Calculated properties

Crystal, Symmetry, System, Theory, Remark, Calculated band gap [eV], expt.
thallium pyrovanadate, P-3m1, -, DFT-PBE, -, 2.6, -
cubic SrMoO3, Pm-3m, -, RPBE, -, 0.0, -
ordered Ta0.5Nb0.5HfGe2, Pmmm, biaxially strained by +2.4% in the (001) plane, DFT-PBEsol, -, 0.0, -
ordered AlIn0.5Ga0.5O3, R3, 4 GPa, HSE06@PBE, -, 5.1, -
hafnium tungsten vanadium carbide (HfWVC3), P-3m1, "33% unlike-species pairs, P-3m1 ordering", RPBE, -, 0.0, -
titanium vanadium oxide (Ti3VO8), C2/m, biaxially strained by +0.75% in the (100) plane, DFT-PBEsol, -, 0.0, -
o-hafnium oxide, Pca21, -, r²SCANh, -, 5.8, HfO2 (phase not stated): band gap = 6.0 eV (gate dielectric)
PdNi9Al2, P4/mmm, -3% biaxial strain in the (001) plane, DFT (LDA), -, 0.0, -
ScYO3, P63/mmc, at 3 GPa, LAK, -, 3.9, ScYO3 (amorphous): band gap = 6.0 eV (film)
ordered AlP0.5As0.5, P-4m2, -, HSE06@PBE, -, 1.9, -
ordered Sc0.5In0.5N, R-3m, -, GW (G0W0@PBE), -, 2.7, -
NaSr2SiI, P4mm, -, DFT-HSE06, -, 0.3, -
nickel dioxide, -, "isolated sheet, under an in-plane biaxial strain of -1.5%", DFT-HSE06, "doubtful: the step to a band edge, which was taken from another method's bands, may not hold here", 3.1, -
TiSnSe2Te2, -, "isolated sheet, fixed HfSnSe2Te2 cell", DFT-PBE, -, 0.0, -
calcium fluoride, Fm-3m, biaxially strained by -1% in the (001) plane, DFT-r2SCAN, -, 8.1, "unstrained CaF2 (fluorite, Fm-3m): band gap = 12.0 eV"
carbon dioxide, P6222, -, HSE06@PBE, -, 8.5, -
ordered SnHf0.5Ti0.5O3, Amm2, fixed Pb2HfTiO6 cell, DFT-HSE06, -, 3.0, -
lead mercury selenide (PbHgSe2), R3m, -, revPBE+D3(BJ), -, 0.6, -
lutetium borate, Pnma, 3 GPa, HSEsol, -, 6.6, -
TaWS4, P-6m2, at 1 GPa, rSCAN, -, 0.0, -
Pd-Li compound PdLi3, Pm-3m, -, DFT-PBE, -, 0.0, -
tantalum niobium oxide (TaNbO5), Pm, -, HSE06@PBE, -, 3.6, -
TaNb3N4, R-3m, at 4.5 GPa, DFT-PBE, -, 0.0, -
molybdenum disulfide, -, isolated sheet, DFT-HSE06, -, 2.2, -
ordered In0.75Al0.25N, C2/m, -, HSE06@PBE, -, 1.6, -
HfZr2SiO8, C222, -, DFT-PBE, -, 3.3, -
Mg2STe, P3m1, -, GW (G0W0@PBE), -, 2.7, -
tin tungsten oxide (SnWO5), Pm, -, DFT-PBE, -, 0.8, -
thorium titanate, C2/c, under uniaxial strain of -1% in the [010] direction, DFT-PBEsol, -, 3.2, -
tin dioxide, P42/mnm, fixed TiO2 cell, DFT-r2SCAN, -, 3.7, SnO2 (P42/mnm): band gap = 3.5 eV (n-type electrode)
lead cadmium telluride (PbCdTe2), R-3m, under uniaxial strain of -1.2% in the [0001] direction, DFT (LDA), -, 0.0, -
Mg3Zn3TeS2Se3, P31m, -, HSE06@PBE, -, 2.6, -